TaNbWCo9 (#160) was studied in RPBE (remark: doubtful: it includes the strain energy of another functional's geometry), where its energy of mixing from Ta2WCo9 and Nb2WCo9 in the R3m structure equals 0.091 meV/atom.